Computed values

Formula	Space group	Method	Remark	Result
Zn3Ni2CoIr3Y6	Imm2, #44	DFT (r2SCAN)	-	calculated density 8.561 g cm⁻³; mean nearest-neighbour (NN) spacing 2.638 angstrom; lattice parameter along the a axis 8.259 angstrom; unit cell dimension b 12.47 angstrom; lattice parameter c 5.586 angstrom; average distance between Co and its 10 nearest neighbours 2.819 angstrom
KRb2TiCl6	R-3	hybrid DFT (HSE06)	-	calculated density 2.514 g cm⁻³; mean nearest-neighbour (NN) spacing 2.682 angstrom; lattice parameter along the a axis 7.769 angstrom; lattice parameter c 17.84 angstrom; average distance between K and its 6 nearest neighbours 3.068 angstrom; average distance between Rb and its 6 nearest neighbours 3.425 angstrom
Ag3Pd3Ca2SrBa3	C2, #5	DFT (r2SCAN)	-	calculated density 5.673 g cm⁻³; mean nearest-neighbour (NN) spacing 3.018 angstrom; lattice parameter along the a axis 10.35 angstrom; unit cell dimension b 11.67 angstrom; lattice parameter c 6.403 angstrom; angle β between the conventional lattice vectors a and c 112.3 deg
NaRbCsAs	P6_3mc, #186	hybrid DFT (HSE06)	-	calculated density 3.344 g cm⁻³; mean nearest-neighbour (NN) spacing 3.399 angstrom; lattice parameter along the a axis 5.420 angstrom; lattice parameter c 12.35 angstrom; average distance between Rb and its 11 nearest neighbours 3.779 angstrom; average distance between Cs and its 11 nearest neighbours 3.828 angstrom
ZrHf2Mg3N6	C2/m, #12	DFT (r2SCAN)	-	calculated density 7.458 g cm⁻³; mean nearest-neighbour (NN) spacing 2.215 angstrom; lattice parameter along the a axis 5.518 angstrom; unit cell dimension b 9.558 angstrom; lattice parameter c 5.430 angstrom; angle β between the conventional lattice vectors a and c 109.8 deg
Sc2YGdO6	Pmn2_1, #31	DFT-PBEsol	-	calculated density 5.893 g cm⁻³; mean nearest-neighbour (NN) spacing 2.110 angstrom; lattice parameter along the a axis 7.884 angstrom; unit cell dimension b 5.700 angstrom; lattice parameter c 5.418 angstrom; average distance between Gd and its 8 nearest neighbours 2.494 angstrom
Mn2IrPtSn2	P-4m2	DFT (r2SCAN)	-	calculated density 10.32 g cm⁻³; mean nearest-neighbour (NN) spacing 2.664 angstrom; average distance between Pt and its 8 nearest neighbours 2.694 angstrom; average distance between Ir and its 8 nearest neighbours 2.661 angstrom
VCd3Ga3	R-3m	DFT (r2SCAN)	-	calculated density 7.555 g cm⁻³; mean nearest-neighbour (NN) spacing 2.762 angstrom; lattice parameter along the a axis 5.524 angstrom; lattice parameter c 14.91 angstrom; average distance between Cd and its 10 nearest neighbours 2.876 angstrom
AgMgKSe2	P2/c, #13	DFT-PBEsol	-	calculated density 4.091 g cm⁻³; mean nearest-neighbour (NN) spacing 2.672 angstrom; lattice parameter along the a axis 7.555 angstrom; unit cell dimension b 6.030 angstrom; lattice parameter c 6.282 angstrom; angle β between the conventional lattice vectors a and c 110.9 deg
Fe2Ni3Pt4	Fmm2	DFT-PBEsol	-	calculated density 15.37 g cm⁻³; mean nearest-neighbour (NN) spacing 2.525 angstrom; lattice parameter along the a axis 3.742 angstrom; unit cell dimension b 11.12 angstrom; lattice parameter c 11.09 angstrom; average distance between Fe and its 12 nearest neighbours 2.589 angstrom
Mo2CaBaO8	I-4, #82	hybrid DFT (HSE06)	-	calculated density 4.578 g cm⁻³; mean nearest-neighbour (NN) spacing 1.906 angstrom; lattice parameter along the a axis 5.455 angstrom; lattice parameter c 12.12 angstrom; average distance between Ba and its 8 nearest neighbours 2.701 angstrom; average distance between Ca and its 8 nearest neighbours 2.576 angstrom
Au6Mg4CaBa	I4/mmm, #139	DFT (r2SCAN)	-	calculated density 9.748 g cm⁻³; mean nearest-neighbour (NN) spacing 2.902 angstrom; lattice parameter along the a axis 4.867 angstrom; lattice parameter c 20.95 angstrom; average distance between Ca and its 14 nearest neighbours 3.388 angstrom; average distance between Ba and its 14 nearest neighbours 3.403 angstrom
Cu3FeSb4Te4	Pm, #6	DFT-PBEsol	not the ground state	calculated density 6.247 g cm⁻³; mean nearest-neighbour (NN) spacing 2.507 angstrom; lattice parameter along the a axis 6.042 angstrom; unit cell dimension b 4.262 angstrom; lattice parameter c 12.84 angstrom; angle β between the conventional lattice vectors a and c 90.09 deg
Ti12CO3N2	Cmm2	DFT (r2SCAN)	-	calculated density 4.944 g cm⁻³; mean nearest-neighbour (NN) spacing 2.062 angstrom; lattice parameter along the a axis 6.997 angstrom; unit cell dimension b 7.007 angstrom; lattice parameter c 9.075 angstrom; average distance between C and its 6 nearest neighbours 2.089 angstrom
Sb16Te5Se	P2/m, #10	r2SCAN+rVV10	-	calculated density 6.416 g cm⁻³; mean nearest-neighbour (NN) spacing 2.963 angstrom; lattice parameter along the a axis 7.433 angstrom; unit cell dimension b 4.307 angstrom; lattice parameter c 21.68 angstrom; angle β between the conventional lattice vectors a and c 96.39 deg
Y6Ag4AlGa	I4/mmm	DFT (r2SCAN)	-	calculated density 6.220 g cm⁻³; mean nearest-neighbour (NN) spacing 3.122 angstrom; lattice parameter along the a axis 5.098 angstrom; lattice parameter c 21.81 angstrom; average distance between Al and its 8 nearest neighbours 3.117 angstrom; average distance between Ga and its 8 nearest neighbours 3.117 angstrom